Simulation summary

## triniobium aluminide (Nb₃Al) [No. 223], self-supporting film (orientation (111), thickness 0.49 nm), 7 atomic layers, both faces Al-terminated
PBEsol on rescaled r2SCAN geometries results
DOS at E_F: 0.961 states/(eV atom)

## Pnma NiSi(010) ∥ bilayer graphene coincidence interface with P on an Ni site, one solute atom per 1.13 nm², matched at 4:21 surface cells, rotated by 12.6°, graphene strained by 2.4% and 1%
r2SCAN+rVV10 results
remark: the same calculation in r2SCAN missed its lab check; an idealized interface, with no sites tried inside the graphene
free-surface minus interface segregation energy per solute atom (Rice-Wang, negative = embrittling), with the solute on the NiSi fracture surface: -0.73 eV
ΔW_sep/A, solute on the NiSi fracture surface: -0.10 J m⁻²

## 4H-silicon carbide, Be_C center, 4H polytype, charge +1, spin 3/2, on the quasi-cubic site of C, about C3v symmetry, nucleus: C with 4 Si at 1.87 to 1.89 Å, 3.12 Å from the atom with the most spin, mean of 6 alike
DFT-HSE06 results
remark: this charge is never the stable one
smallest-magnitude principal value of the ¹³C hyperfine tensor: 2.99 MHz
¹³C hyperfine tensor eigenvalue with the second-largest absolute value: 3.58 MHz
¹³C hyperfine tensor eigenvalue with the largest absolute value: 10.5 MHz
core spin-polarisation contribution to the ¹³C Fermi contact term: -2.64 MHz

## amorphous In-Zn oxide (In:Zn = 1:2), O atom (bonded to 2 In and 1 Zn; 2.68 Å from the defect) at interstitial H (charge -1; as a hydroxyl; nearest metals Zn at 2.4 Å, Zn at 2.4 Å, Zn at 2.4 Å, Zn at 2.4 Å and In at 2.5 Å)
HSE06 on r2SCAN geometries results
remark: such values missed their lab check; a learned potential made the glass; it may ionize in a larger cell; metals trap two of the electrons, and in HSE06 such forms are almost never as stable as charge +1
nuclear quadrupole coupling constant C_Q of ¹⁷O: 4.92 MHz

## SiH₂CH₃/RhSi(011) (MnP-type, b < a < c setting, Si-terminated) with 20.2 Rh/nm² preadsorbed, 1.58 nm² cell
rev-vdW-DF2 results
d_min(Si–Rh), adsorbate Si to surface Rh: 2.30 Å
d_min(H–Rh), adsorbate H to surface Rh: 1.65 Å
carbon–hydrogen bond length in the adsorbate: 1.10 Å
carbon–silicon bond length in the adsorbate: 1.87 Å
longest intra-adsorbate Si-H bond length: 1.85 Å

## Ge(001)-(2×1) with all other surface sites capped by H, reaction GeCl4(g) → GeCl3* + Cl* (dissociative adsorption) at the two atoms of one dimer (bare Ge and bare Ge), 2.56 nm² cell
r2SCAN+rVV10 results
remark: this method missed its lab check on barriers
activation barrier relative to the adsorbed state: 0.21 eV
ΔE_TS with reactants at infinite separation as reference: -0.25 eV
activation energy of the reverse reaction: 2.28 eV
overall energy barrier (largest rise from any state to a later one): 0.21 eV

## a-InZnO (In:Zn = 5:1), Zn atom (neighbours O at 2.03, 2.09, 2.10 and 2.15 Å; H at 1.76 Å; nearest metal Zn at 2.79 Å; 1.76 Å from the defect) at interstitial H (charge -1; as H on metal; nearest metals Zn at 1.8 Å, In at 2.0 Å, In at 3.3 Å, In at 3.3 Å and In at 3.4 Å)
HSE06 ΔSCF on r2SCAN geometries results
remark: not checked against measurements; a learned potential made the glass; usually not the lowest form at this charge; without the cell's charged background, about 0.2 eV higher per unit of positive charge
Zn 2p chemical shift in binding energy, referenced to the average of all Zn sites in the defect-free film: -0.09 eV

## hydrogen-terminated silicon (100)-(2×1) with one hydrogen atom at each end of every dimer, band of the C-H stretch of CH bonded to two C and Hf (8 modes per cell) at the reacting site after the step Si-H* + Hf(MeCp)2Me(OMe) → Si-Hf(MeCp)2(OMe)* + CH4, 1.2 nm² cell
DFT-PBEsol results
remark: not checked against measurements; the product may have lower forms; rough, from few k-points
in-plane IR intensity per cell (x + y): 22 km/mol

## a-GaZnO (Ga:Zn = 5:1), Zn atom (bonded to 4 O; 2.56 Å from the defect) at interstitial H (charge +1; as a hydroxyl; nearest metals Ga at 2.4 Å, Zn at 2.6 Å, Ga at 2.6 Å, Zn at 3.1 Å and Ga at 3.1 Å)
DFT-r2SCAN results
remark: not checked against measurements; a learned potential made the glass; includes a lasting rearrangement of the glass; without the cell's charged background, about 0.2 eV higher per unit of positive charge; with the core hole its sign may differ
Zn 1s BE shift (initial state only) vs. mean Zn BE of the defect-free film: 0.16 eV
initial-state chemical shift of the Zn 1s XPS binding energy from the same atom's defect-free value: 0.17 eV

## Ru2Al3 [I4/mmm], Au migration by the vacancy mechanism, starting from Au on Al's site and a vacancy of Al, whose lowest pair has Au moved to Ru's site
PBEsol on r2SCAN geometries results
remark: not checked against measurements; an upper bound; activation energies built on it missed their lab check
E_m in the (001) plane: 1.18 eV
E_m (3D), upper bound: 2.56 eV
energy of the highest solute–vacancy exchange transition state above the lowest-energy solute–vacancy pair: 0.27 eV

## second transition state in the aqueous oxidation of the Si-H bond of Si(GeH3)3-H (a cluster model of SiGe) by ClO⁻, 3 further explicit waters, etchant at 1 mol/L, multistep oxidation; at this point: H-O forms, Si-H breaks and O-Cl breaks
B3LYP-D4/C-PCM results
Si-H bond distance (bond to the leaving group): 1.557 Å
absolute value of the imaginary frequency: 423 cm-1

## Al,P co-doped antipolar orthorhombic Pbca Hf₀.₅Zr₀.₅O₂ with 6.25% Al and 6.25% P on the cation sites, stress-free, one quasi-random Hf14Zr14Al2P2O64 cell
r2SCAN+rVV10 results
remark: not checked against measurements
ΔE relative to the polar Pca2_1 phase: 30.7 meV per formula unit

## m-Hf₀.₅Zr₀.₅O₂ (110) slab in vacuum (P21/c, 8 cation layers), Hf and Zr in alternate planes, with 1 HCl taken up on each face per 38 Å² cell
PBEsol on r2SCAN+rVV10 geometries results
remark: not checked against measurements; sensitive to the arrangement of H
absolute vacuum-level difference between the two surfaces: 0.12 eV

## c-boron nitride, Si_B–v_B center, charge 0, spin 1, about Cs symmetry, nucleus: B with 4 N at 1.52 to 1.59 Å, 3.06 Å from the atom with the most spin, mean of 2 alike
DFT-HSE06 results
remark: in a test radical the isotropic part was over 25% off the all-electron value
a_iso(¹¹B): -6.01 MHz
A_dip(¹¹B) (A∥ = A_iso + 2A_dip): 1.27 MHz

## fluorine-terminated bixbyite-type Y₂O₃(111) with a F surface density of 3.1 nm⁻², reaction YH3* → Y vacancy + YH3(g) at a top Y atom (originally bonded to 3 O and 3 F), 1.94 nm² cell
rev-vdW-DF2//r2SCAN+rVV10 results
remark: not checked against measurements
desorption energy of the etching product: 8.14 eV

## a-InGaZnO (In:Ga:Zn = 2:3:1), In atom (neighbours O at 2.07, 2.09, 2.19, 2.20 and 2.21 Å; nearest metal Ga at 3.22 Å; 1.98 Å from the defect) at an O vacancy (charge +2; the missing O was bonded to 1 In and 2 Ga; nearest metals Ga at 2.0 Å, In at 2.0 Å, Ga at 3.0 Å, Ga at 3.1 Å and Ga at 3.5 Å)
LAK ΔSCF on r2SCAN geometries results
remark: not checked against measurements; a learned potential made the glass; without the cell's charged background, about 0.2 eV higher per unit of positive charge
In 3d chemical shift in binding energy, referenced to the average of all In sites in the defect-free film: 0.40 eV

## Be-Ge co-doped wurtzite GaN with 4.17% Be and 4.17% Ge on the cation sites, stress-free, one quasi-random Ga44Be2Ge2N48 cell
DFT (LDA) results
remark: not checked against measurements
piezoelectrically stiffened longitudinal sound velocity along the c axis: 8.19 km s⁻¹

## a-InGaO (In:Ga = 1:1), O atom (bonded to 4 In; 3.56 Å from the defect) at an O vacancy holding one H (charge -1; as H on metal; the missing O was bonded to 4 In; nearest metals In at 2.0 Å, In at 2.1 Å, In at 2.3 Å, In at 2.4 Å and In at 3.8 Å)
LAK on r2SCAN geometries results
remark: such values missed their lab check; a learned potential made the glass; it may ionize in a larger cell; metals trap two of the electrons, and in HSE06 such forms are almost never as stable as charge +1
nuclear quadrupole coupling constant C_Q of ¹⁷O: 2.03 MHz

## monoclinic hafnium oxide [No. 14], In_Hf–Nb_Hf center, charge +1, spin 1/2, about C1 symmetry, nucleus: Nb with 7 O at 1.88 to 2.26 Å, part of the defect, 3.75 Å from the atom with the most spin
DD-PBE0 on HSE06 geometries results
integrated spin magnetization in the atom's Voronoi volume: -0.001 electrons

## cubic scandium oxide, Al_Sc–v_O center, charge +1, C1 symmetry
RPBE at r2SCAN's lattice results
d_min(Al–O) at the defect: 1.854 Å

## a-InZnO (In:Zn = 2:1), O atom (of a hydroxyl; neighbours Zn at 2.05 Å (which has 4 O), In at 2.21 Å (5 O), In at 2.26 Å (4 O); H at 0.975 Å; 0.97 Å from the defect) at interstitial H (charge -1; as a hydroxyl; nearest metals Zn at 2.5 Å, Zn at 2.6 Å, Zn at 2.6 Å, In at 2.7 Å and In at 2.8 Å)
LAK ΔSCF on r2SCAN geometries results
remark: a learned potential made the glass; it may ionize in a larger cell; metals trap two of the electrons, and in HSE06 such forms are almost never as stable as charge +1; without the cell's charged background, about 0.2 eV higher per unit of positive charge
O 1s chemical shift in binding energy, referenced to the average of all O sites in the defect-free film: 1.82 eV

## α-cristobalite SiO₂(101) surface with 4.9 single silanol groups per nm², N atom (in C11H24N3Zr; bonded to H, 2 C and Zr; donating an H bond to O) of reacted ZrCp(NMe2)3 (turned into C11H24N3Zr (with H from the slab, on O)), coverage 0.61 per nm²
PBEsol ΔSCF on r2SCAN+rVV10 geometries results
remark: not checked against measurements; other products may be lower
N 1s core-level binding-energy shift relative to N bonded to 2 C and Zr in gaseous ZrCp(NMe2)3, averaged over 3 such atoms: 2.40 eV

## C diffusion along the Σ9 (114)[1-10] STGB in fcc Cu
DFT-PBEsol results
remark: the same calculation in r2SCAN missed its lab check
ΔE_sub of C relative to the most stable C state there: 0.84 eV
interstitial carbon energy relative to the most stable carbon state there: 0.00 eV

## a-InGaO (In:Ga = 1:2), O atom (bonded to 1 In and 2 Ga; 3.82 Å from the defect) at interstitial H (charge +1; as a hydroxyl; nearest metals Ga at 2.4 Å, In at 2.6 Å, In at 2.7 Å, In at 3.0 Å and Ga at 3.1 Å)
LAK on r2SCAN geometries results
remark: such values missed their lab check; a learned potential made the glass
nuclear quadrupole coupling constant C_Q of ¹⁷O: 4.87 MHz